First-principles data

Formula & Space group & System & Theory & Remark & Ionisation energy [eV] \\
\hline
CsIF & I4/mmm & (110) surface, 12.3 Å film & DFT-PBEsol & - & 5.11 \\
monoclinic BiSb$_5$SeTe$_8$ & Cm & free-standing 2D crystal, 2-layer stack & r2SCAN+D3(BJ) & doubtful & 4.87 \\
monoclinic gallium(II) iodide & C2 & (100) slab, thickness t = 8.2 Å & HSE12s & - & 6.91 \\
monoclinic AgCdInS$_3$ & Cm & (010) slab, thickness t = 6.1 Å & DFT (r2SCAN) & - & 5.87 \\
Ge$_2$AlTaO$_6$ & - & free-standing 2D crystal & hybrid DFT (HSE06) & - & 6.55 \\
cubic CrAsTe & P2$_1$3 & (001) slab, thickness t = 6.3 Å & DFT (r2SCAN) & - & 4.78 \\
orthorhombic beryllium silicon nitride & - & (010) slab, thickness t = 5.7 Å & hybrid DFT (HSE06) & - & 7.43 \\
orthorhombic BaTeI & Immm & (010) slab, thickness t = 16.2 Å & hybrid DFT (HSE06) & - & 5.23 \\
niobium oxide dibromide & - & point defect Sb$_{Nb}$ in a sheet, substitution level 1/8 & DFT (LDA) & - & 5.39 \\
tetragonal cesium strontium chloride & P4/mbm & (100) slab, thickness t = 15.5 Å & DFT (r2SCAN) & - & 7.10 \\
InSnCrF6 & P3 & sheet, 2 layers & LDA+U & doubtful & 8.46 \\
monoclinic In$_3$Ga$_3$SeTe$_5$ & Cm & free-standing 2D crystal, number of layers: 1 & r2SCAN+D3(BJ) & doubtful & 5.30 \\